layer of Br adatoms on the Al-terminated (110) surface of Al$_3$Ti, 1.4 nm² cell
functional: RPBE//rev-vdW-DF2
remark: not checked against measurements; the surface itself rearranges
ΔE$_f$ per adsorbate at 7.1 nm^-2 vs. Br$_2$(g), mean: -1.50 eV

monoclinic hafnium oxide (space group No. 14), Na substituting for Hf, net spin 1 μB at charge -2 and 0 μB at charge -3
functional: DD-r2SCAN
remark: one charge is never the lowest (negative U); the carrier changes its orbital on the way; the host also self-traps holes; such barriers missed their lab check, and real ones can be far lower
E$_b$ (Marcus), hole capture, q = -3: 0.02 eV